Simulation summary

At the HSE06 level, a gallium-on-zirconium substitution in monoclinic ZrO₂ (total spin moment of 2 μB in the +1 charge state and 1 μB in the 0 charge state, with a metastable structure in the 0 charge state) (remark: the same atoms are lower as another defect; such values missed their lab check) shows a ħω_eff, charge state q = +1, along the +1/0 configuration coordinate of 28 meV, a reorganisation energy λ for q = 0, starting at the q = +1 equilibrium geometry of 1.40 eV, a Huang-Rhys parameter for charge state 0, from the relaxed geometry of charge state +1 of 42, a ħω_eff, charge state q = 0, along the +1/0 configuration coordinate of 29 meV and a spectral width of the emission at T = 0 K (e⁻ capture, initial q = +1) of 0.49 eV.
According to TASK on r²SCAN geometries, P63mc 4H-SiC with 2.78% Se occupancy of the C sublattice (1.3×10²¹ cm⁻³) (supercell with periodic neutral dopants, hexagonal site, 4 nearest-neighbour Si, lattice vectors of the undoped host (r2SCAN), site symmetry m, scalar-relativistic (no SOC)) (remark: not checked against measurements; another form is close in energy, and other methods may prefer it) has a calculated average energy of the dopant-induced band in the gap above Ev of 2.11 eV, a calculated lower edge of the in-gap impurity band relative to the VBM of 1.84 eV, a calculated E_top − E_VBM for the impurity band in the gap of 2.36 eV, an electron occupancy of the impurity band in the bandgap of 100 %, a Se character of the in-gap impurity band of 3 % and a combined contribution of the sites adjacent to the Se dopant to the in-gap defect band of 24 %.
At the DD-PBE0 on HSE06 geometries level, an osmium-on-indium substitution in c-In₂O₃ (charge +1, spin 1, on the In site with 6 O at a mean 2.18 Å, about Ci symmetry, nucleus: In with 6 O at 2.12 to 2.22 Å, 3.83 Å from the atom with the most spin, mean of 4 alike) shows a CQ(¹¹⁵In) of -123 MHz and a Voronoi atomic spin population ρ of 0.001 electrons.
At the r²SCAN level, Li on Ni's site in Ni2Al3 (P-3m1) (remark: not checked against measurements) shows a Li impurity formation energy, referenced to bulk Li and bulk Ni of 1.67 eV.
At the RPBE on r²SCAN geometries level, a cadmium-on-silicon substitution in NiSi₂ (Fm-3m) (remark: not checked against measurements) shows a Cd impurity formation energy, referenced to bulk Cd and bulk Si of 0.82 eV.
According to r²SCAN ΔSCF on r²SCAN+rVV10 geometries, a surface Pd atom (bonded to H and 9 Pd; level with the adsorbate-free surface's top heavy atom; one of 3 alike) beside the adsorbed product of the step SiH4 → SiH3* + H* on bare Pd(111) (coverage 0.95 per nm²) (remark: its lab check passed, but had no case like this; the product may have lower forms) has a Pd 3d5/2 BE (vs. EF, one-point calibration to experiment) of 335.02 eV, a Pd 3d5/2 binding energy shift relative to the substrate peak of -0.06 eV, a Pd 3d5/2 XPS shift due to initial-state effects, measured from the substrate's own peak of -0.32 eV and a Pd 3d5/2 XPS shift due to final-state effects, measured from the substrate's own peak of 0.26 eV.
At the LAK on r²SCAN geometries level, an O atom (bonded to 1 In and 2 Ga; 2.37 Å from the defect) at interstitial H (charge +1; as a hydroxyl; nearest metals Ga at 2.5 Å, In at 2.6 Å, Ga at 2.6 Å, Ga at 2.7 Å and In at 2.8 Å) in indium gallium oxide (amorphous, 1 In per 5 Ga) (remark: such values missed their lab check; a learned potential made the glass) shows a ¹⁷O quadrupolar coupling constant C_Q of 4.54 MHz.
At the rev-vdW-DF2 level, the surface reaction SiH₂Cl₂* → SiHCl₂* + H* on silicon-terminated NbSi₂(10-12) precovered with 3.9 N(CH₃)₂/nm² (A = 1.53 nm²) (remark: this method missed its lab check on clean surfaces' barriers; the surface itself rearranges; the layer rearranges into a higher form than its reference, and a lower one may exist; getting through the layer probably has a higher barrier) shows an activation barrier for the back reaction starting from separately adsorbed products of 0.29 eV and an ETS − E(gas-phase reactant) of -0.23 eV.